Calculations on a 2D form of lead chloride (in the PbBr₂ lattice) with PBEsol (remark: without LO-TO splitting) yield a highest Γ-point phonon frequency of 176 cm^-1.
Calculations on delta-tantalum nitride (Fm-3m) with LAK (remark: without LO-TO splitting) yield a highest Γ-point phonon frequency of 378 cm^-1.